Computed values

1. NiAu3Zn (Cmcm): r²SCAN calculated band gap 0.00 eV
2. Ag2AlSbTe4 (I-4): HSE06 calculated band gap 1.10 eV
3. CrF9Ti2 (C2): HSE06 calculated band gap 2.68 eV
4. H6ILiSi (P1): HSE06 calculated band gap 5.85 eV
5. Mg2PbRb4Sn (Amm2): HSE06 calculated band gap 0.24 eV
6. F2NiO6S2 (P-3): HSE06 calculated band gap 5.92 eV
7. NaNpBr5 (C2/c): HSE06 calculated band gap 2.77 eV
8. arsenic triselenide (As2Se3) (Pnma): HSE06 calculated band gap 1.28 eV [experimental value: As2Se3 (amorphous): optical gap 1.77 eV]